First-principles data

ThWOs2 (R-3m) by r2SCAN -> energy of formation -0.1 eV per atom
Na2PtI6 (P-31m) by r²SCAN+rVV10 -> volume 35 Å³ per atom